Simulation summary

Crystal	Space group	Method	Result
FeRh₅Zn₂B₂	P4/mbm	r2SCAN	3d-projected electron count per Fe site in the occupied bands 6.4; occupied Fe 3d band center relative to the Fermi level -3.85 eV; 4d-projected electron count per Rh site in the occupied bands 8.4; occupied Rh 4d band center relative to the Fermi level -2.99 eV; 3d-projected electron count per Zn site in the occupied bands 10; occupied Zn 3d band center relative to the Fermi level -7.19 eV
RbCuMn₂Cl₈	P3̄	r²SCAN+U+rVV10	3p-projected electron count per Cl site in the occupied bands 5.6; occupied Cl 3p band center relative to the valence band maximum -2.22 eV
PaCuGe	P6̄m2	r2SCAN	6d-projected electron count per Pa site in the occupied bands 3.3; occupied Pa 6d band center relative to the Fermi level -2.55 eV; 5f-projected electron count per Pa site in the occupied bands 1.5; occupied Pa 5f band center relative to the Fermi level -1.20 eV; 3d-projected electron count per Cu site in the occupied bands 9.6; occupied Cu 3d band center relative to the Fermi level -3.90 eV
Rb3HgNp3S8	C2/m	r²SCAN+rVV10	4p-projected electron count per Rb site in the occupied bands 6.0; occupied Rb 4p band center relative to the Fermi level -11.50 eV; 5d-projected electron count per Hg site in the occupied bands 9.9; occupied Hg 5d band center relative to the Fermi level -7.01 eV; 6d-projected electron count per Np site in the occupied bands 2.1; 5f-projected electron count per Np site in the occupied bands 4.0
Sc14HfIn	P4/mmm	r2SCAN	5p-projected electron count per In site in the occupied bands 3.0; occupied In 5p band center relative to the Fermi level -1.94 eV
Y₂Cu₂Bi	P4/mbm	r2SCAN	6p-projected electron count per Bi site in the occupied bands 3.8; occupied Bi 6p band center relative to the Fermi level -3.10 eV
K2NaCuCl5	Cmc21	r²SCAN+U+rVV10	3p-projected electron count per K site in the occupied bands 6.0; occupied K 3p band center relative to the valence band maximum -11.25 eV; 3d-projected electron count per Cu site in the occupied bands 9.3; occupied Cu 3d band center relative to the valence band maximum -3.24 eV; 3p-projected electron count per Cl site in the occupied bands 5.7; occupied Cl 3p band center relative to the valence band maximum -1.29 eV
C₁₂H₁₁I₂N₂ORh	P1̄	r²SCAN+rVV10	2p-projected electron count per N site in the occupied bands 3.4; occupied N 2p band center relative to the valence band maximum -5.52 eV; 1s-projected electron count per H site in the occupied bands 0.6; occupied H 1s band center relative to the valence band maximum -5.88 eV; 4d-projected electron count per Rh site in the occupied bands 7.7; occupied Rh 4d band center relative to the valence band maximum -2.79 eV